With DFT (PBE), we obtain for rhombohedral FeCo2Ni (R-3m) a magnetic moment of 1.6 μB per atom.